Simulation summary

crystal & space group & case & lab value & functional & remark & WF [eV] \\
\hline
Ge1 Ni2 Si1 & Pmm2 & (110) slab, 9.1 Å slab & - & GGA-PBE & - & 4.65 \\
Pb4 Pd1 & Ccce & (110) slab, 5.9 Å slab & - & GGA-PBEsol & - & 4.00 \\
CuAu-type NaBi & - & (110) slab, 4.8 Å slab & - & GGA-PBE & - & 2.56 \\
β-brass (CuZn) & - & (110) slab, 12.5 Å slab & - & GGA-PBE & - & 4.61 \\
Hg2 Sr3 & P4/mbm & (100) slab, 13.7 Å slab & - & revPBE & - & 2.67 \\
C & - & N substituting for C in a sheet, 12.5% N & - & GGA-PBEsol & doubtful & 3.37 \\
Ge1 Pt2 Si1 & Pmn21 & (100) slab, 7.3 Å slab & - & GGA-PBEsol & - & 4.87 \\
Ge1 Ru2 Si1 & P21 & (001) slab, 14.3 Å slab & - & GGA-PBE & - & 4.53 \\
GeP & - & Te substituting for P (site 1 of 3) in a sheet, 1 in 18 & - & DFT-LDA & doubtful & 4.25 \\
Co1 Fe1 & - & thin film exposing the (110) face, thickness ≈ 10 Å, Hf substituted for the outermost Fe & - & r²SCAN & - & 3.82 \\
Ag1 Cu2 Pt1 & Pmm2 & (110) slab, 6.6 Å slab & - & r²SCAN & doubtful & 4.84 \\
MoNiSi & - & (110) film, about 10 Å thick (on the ordered crystal's own axes) & - & PW91 & - & 4.76 \\
Cu1 Ni2 Sn1 & Cmcm & (001) slab, 8.6 Å slab & - & DFT-LDA & - & 4.95 \\
silver & - & (001) slab, 8.1 Å slab & work function 4.64 eV (fcc, single crystal, (001) face) & GGA-PBEsol & - & 4.36 \\
hcp iron & P63/mmc & (0001) slab, 7.7 Å slab & Fe (α, Im-3m): work function 4.5 eV (thermionic) & GGA-PBE & doubtful & 5.14 \\
iron(II) selenide & - & As-for-Se substitution (As_Se) in a sheet, doped with 12.5% arsenic & - & GGA-PBE & doubtful & 4.45 \\
Co3 Ir1 Ru1 & I4mm & (110) slab, 7.4 Å slab & - & GGA-PBE & - & 4.71 \\
Ge1 Si1 W1 & Cmmm & (010) slab, 15.9 Å slab & - & DFT-LDA & - & 4.57 \\
iridium & - & (001) slab, 11.5 Å slab & work function 5.67 eV (fcc, single crystal, (001) face) & GGA-PBE & - & 5.57 \\
Ta2Si & - & (101) film, about 10 Å thick & - & r²SCAN & - & 3.96 \\
C2 Nb1 Ti1 & R-3m & (10-10) slab, 4.5 Å slab & - & DFT-LDA & - & 4.08 \\
In1 Na1 Pb1 Pt1 & F-43m & (110) slab, 9.7 Å slab & - & GGA-PBE & - & 2.67 \\
Cr1 Fe1 Sb2 & P-3m1 & (10-10) slab, 6.8 Å slab & - & GGA-PBEsol & - & 4.62 \\
WC-type niobium nitride & P-6m2 & (11-20) slab, 5.9 Å slab & NbN (phase not stated): work function 3.92 eV & GGA-PBEsol & - & 4.06 \\